{"compound": "Rb2CaV2O7", "space_group": "P21/c", "method": "r2SCAN", "electron m* (∥ b) [m_0]": 18, "effective mass m_n* for electrons 3° away from the a axis [m_0]": 20, "electron m* at 3° relative to the a–b plane normal [m_0]": 36}
{"compound": "C₅H₄ClNO₂", "space_group": "P2₁/c, monoclinic", "method": "r2SCAN+rVV10", "electron mass in a direction 7° away from the perpendicular to the b–c plane [m_0]": 1.1, "conduction-band effective mass at 7° from the c axis [m_0]": 1.4, "electron m* (∥ b) [m_0]": 8.7}
{"compound": "wolframite InNbO₄", "method": "r2SCAN", "effective mass m_n* for electrons 27° away from the a axis [m_0]": 1.2, "electron m* at 27° relative to the a–b plane normal [m_0]": 1.7, "electron m* (∥ b) [m_0]": 2.1}
{"compound": "BaLa₂WO₇", "space_group": "P2₁/c, monoclinic", "method": "r2SCAN", "electron m* (∥ b) [m_0]": 1.4, "conduction-band effective mass at 6° from the c axis [m_0]": 5.7, "electron mass in a direction 6° away from the perpendicular to the b–c plane [m_0]": 15}
{"compound": "K₂CuMgCl₅", "space_group": "Cmc2₁, orthorhombic", "method": "r2SCAN+rVV10", "m_e* along a [m_0]": 0.36, "electron effective mass along [001] [m_0]": 0.44, "electron m* (∥ b) [m_0]": 0.49}
{"compound": "NASICON-type CaTi₄(PO₄)₆", "method": "r2SCAN", "electron effective mass along [001] [m_0]": 15}
{"compound": "Na3Y2InO6", "space_group": "C2/m", "method": "r2SCAN", "electron m* at 3° relative to the a–b plane normal [m_0]": 0.51, "effective electron mass m*_e (⊥ to that direction) [m_0]": 0.41}
{"compound": "Ba₃AsP₂", "space_group": "P6̄2m, hexagonal", "method": "r2SCAN+rVV10", "electron effective mass in the ab plane [m_0]": 0.87, "electron effective mass along [001] [m_0]": 0.20}
{"compound": "BaTi₁₁O₂₀", "space_group": "P1̄, triclinic", "method": "r2SCAN+U", "effective mass of electrons at an angle of 5° to the crystallographic b axis [m_0]": 5.2, "electron m* at 5° relative to the a–b plane normal [m_0]": 28}
{"compound": "C₁₅H₉BrCl₂O", "space_group": "P1̄, triclinic", "method": "r2SCAN+rVV10", "effective mass of electrons at an angle of 8° to the crystallographic b axis [m_0]": 2.3, "effective mass m_n* for electrons 7° away from the a axis [m_0]": 13}
{"compound": "Sr₉As₄S₁₅", "space_group": "R3m, rhombohedral", "method": "r2SCAN+rVV10", "electron effective mass in the ab plane [m_0]": 1.2, "electron effective mass along [001] [m_0]": 0.76}
{"compound": "RbO2", "space_group": "Immm", "method": "r2SCAN", "electron effective mass along [001] [m_0]": 1.1, "m_e* along a [m_0]": 2.2, "electron m* (∥ b) [m_0]": 4.1}
{"compound": "Ca2MgV2O8·2H2O", "space_group": "P-1", "method": "r2SCAN", "electron effective mass m_e* at 16° to [110] [m_0]": 2.9, "effective mass m_n* for electrons 18° away from the a axis [m_0]": 5.7, "electron m* at 4° relative to the a–b plane normal [m_0]": 26}
{"compound": "AcNb6Cl18", "space_group": "R-3", "method": "r2SCAN+rVV10", "electron effective mass in the ab plane [m_0]": 40, "electron effective mass along [001] [m_0]": 37}
{"compound": "Ba₂PO₃N", "space_group": "Pnma, orthorhombic", "method": "r2SCAN", "electron m* (∥ b) [m_0]": 0.93, "m_e* along a [m_0]": 2.1, "electron effective mass along [001] [m_0]": 3.1}
{"compound": "KGdO₂", "space_group": "R3̄m, rhombohedral", "method": "r2SCAN", "electron effective mass in the ab plane [m_0]": 0.84, "electron effective mass along [001] [m_0]": 0.74}